{"formula": "clean Si(111)-2×2 with adatoms", "case": "band of the antisymmetric deformation of SiH3 bonded to Si (4 modes per cell) at the reacting site after the step Si2H6(g) → SiH3* + SiH3* (at an adatom and the nearest rest atom (bare Si and bare Si)), 1.5 nm² cell", "xc": "r²SCAN+rVV10", "remark": "not checked against measurements; this method's intensities are noisy on Si and Ge, and weak ones by twofold or more; the product may have lower forms", "IR intensity per cell from the dynamic dipole normal to the surface [km/mol]": 2.8}
{"formula": "Si0.5Ge0.5(100), with OH on each dimer's Si and H on its Ge, on alternate sides of the row", "case": "band of the bend of GeH bonded to two Ge and Si (mixed with the bend of GeH bonded to Ge and two Si; 2 modes per cell), computational cell 1.2 nm² in area", "xc": "r²SCAN+rVV10", "remark": "not checked against measurements; this method's intensities are noisy on Si and Ge, and weak ones by twofold or more; one random arrangement of the alloy", "IR intensity per cell from the dynamic dipole normal to the surface [km/mol]": 0.0}